ordered W0.5Mo0.5Te2, atomically thin sheet
functional: DFT (r2SCAN)
E_vac − E_VBM: 4.96 eV

W2Te3S, sheet, +1.5% biaxial strain in its plane
functional: DFT (r2SCAN)
remark: doubtful
E_vac − E_VBM: 5.24 eV

WSSe, atomically thin sheet, +1.6% in-plane biaxial strain
functional: PBE0@PBE
remark: doubtful
E_vac − E_VBM: 6.39 eV

Hf2ZrS2Se4, atomically thin sheet, +0.75% in-plane uniaxial strain perpendicular to the shortest lattice vector
functional: DFT (r2SCAN)
remark: doubtful
E_vac − E_VBM: 6.11 eV

MoO2Br2, atomically thin sheet, -0.5% in-plane biaxial strain
functional: HSE06@PBE
E_vac − E_VBM: 7.68 eV

MoSeTe, atomically thin sheet, uniaxial strain of -3% parallel to the shortest primitive vector
functional: LAK
remark: doubtful
E_vac − E_VBM: 4.70 eV

Bi2Te2S, atomically thin sheet, +1% in-plane biaxial strain
functional: DFT (PBEsol)
E_vac − E_VBM: 5.46 eV

SnSc2Te4, sheet
functional: revPBE
E_vac − E_VBM: 4.91 eV

ordered GeS0.5Se0.5, atomically thin sheet, +0.5% in-plane biaxial strain
functional: DFT (PBEsol)
E_vac − E_VBM: 4.45 eV

ordered TiSe0.25S1.75, atomically thin sheet, ε_xx = +1.5%, other strain components zero, x ∥ shortest lattice vector
functional: DFT (PBE)
remark: doubtful: the cells may differ in a second way, such as a distortion that only some of them made, so their differences needn't come from the stated change
E_vac − E_VBM: 5.65 eV

ordered AlSe0.5S0.5, atomically thin sheet
functional: DFT (PBEsol)
remark: doubtful
E_vac − E_VBM: 6.03 eV

PtS2, sheet, on the lattice of PtSe2
functional: DFT (r2SCAN)
E_vac − E_VBM: 6.49 eV